At the GGA-PBE level, the (0001) surface of corundum-type In2O3 (R-3c) (7.4 Å film) shows an ionization potential of 6.59 eV. As measured, In2O3 (Ia-3) has an ionisation energy of 8.15 eV. According to PW91, rhombohedral ordered In0.5Ga0.5Bi (R-3m, no. 166) has a density of states within about 0.2 eV of the Fermi energy of 0.633 states/eV per atom and an average band velocity magnitude at E_F of 9.116 10⁵ m/s. According to GGA-PBE, a neutral vacancy on the Lu sublattice in fluorite-type LuH2 (Fm-3m, no. 225) (H-rich case, periodic cell with 24 atoms) (remark: doubtful: it includes the strain energy of another functional's geometry) has an E_f of 1.03 eV. At the GGA-PBE level, a (110) slab of orthorhombic ordered NiGe0.5Si0.5 (Pmm2, no. 25) (t_film = 4.6 Å) shows a mean NN distance of 2.349 Å, a film thickness (nucleus to nucleus) of 2.662 Å and a shortest interatomic contact of 2.312 Å.